Computed values

alpha-quartz silicon(IV) oxide (space group P3<sub>2</sub>21), nearest-neighbor C<sub>Si</sub>–C<sub>Si</sub> pair, charge +1, spin 1/2, about C1 symmetry, nucleus: O with 2 Si at 1.61 Å, 2.61 Å from the atom with the most spin
functional: HSE06 hybrid DFT
¹⁷O principal hyperfine coupling constant (smallest in magnitude): 5.27 MHz
¹⁷O HFC principal value A<sub>ii</sub> (second largest in magnitude): 5.41 MHz
largest-magnitude principal value of the ¹⁷O hyperfine tensor: -15.2 MHz
core spin-polarisation contribution to A<sub>iso</sub>(¹⁷O): 5.39 MHz

InGaZnO4 (space group P2/m), Zn on Ga's site next to Zn on Ga's site, Ga and Zn ordered in rows, charge -1, spin 1/2, about Cs symmetry, nucleus: O with 1 Ga at 1.88 Å and 2 Zn at 1.94 to 1.97 Å, 2.81 Å from the atom with the most spin, mean of 2 alike
functional: HSE06 hybrid DFT
¹⁷O principal hyperfine coupling constant (smallest in magnitude): 1.37 MHz
¹⁷O HFC principal value A<sub>ii</sub> (second largest in magnitude): 1.39 MHz
largest-magnitude principal value of the ¹⁷O hyperfine tensor: -17.8 MHz
core spin-polarisation contribution to A<sub>iso</sub>(¹⁷O): 5.20 MHz